Computed values

Q: What does r2SCAN give for RbZn3GaS5 in P2221, #17?
A: The total magnetic moment per atom is 0.00 μB/atom.

Q: What does r2SCAN+rVV10 give for a H interstitial (H_i) in Sc2PdSb2 in R3m, #160?
A: The binding energy E_b of one inserted H atom is -0.79 eV, the ΔV on adding one H atom is 0.9 Å3 and the net cell magnetic moment change ΔM for one added H atom is 0.00 μ_B.